CaMg₂Sb₂ in P-3m1 (uniaxially strained by +1% along [11-20], zero transverse strain) was studied in HSE06@PBE, where its calculated band gap equals 1.36 eV.
Within optB88-vdW, GaB₃N₂As₂ in Pmm2 (P = 2 GPa) is found to have a calculated smallest direct gap of 0.848 eV.